We ran HSE06+BSE on C7H8Te [P21, #4] and found that its binding energy E_bind of the lowest momentum-direct exciton is 1.307 eV.
When beta-WB [Cmcm, #63] (+1.2% equibiaxial strain in (001)) is calculated with DFT (PBEsol), the density of states N(E) averaged over approximately E_F ± 0.2 eV is 0.423 states/eV per atom, the average Fermi velocity is 6.441 10⁵ m/s, the strain energy is 5.409 meV atom⁻¹ and the average in-plane stress (σ_xx + σ_yy)/2 (tensile > 0) is 6.676 GPa.